Crystal, Case, Method, Remark, out-of-plane IR intensity per cell [km/mol]
bare Si(001)-2×1, "band of the antisymmetric P-H stretch of PH2 bonded to Ge (one mode per cell) at the reacting site after the step PH3(g) → PH2* + H* (at the two atoms of one dimer (bare Ge and bare Ge)), 2.4 nm² cell", GGA-PBEsol, not checked against measurements; the product may have lower forms, 2.2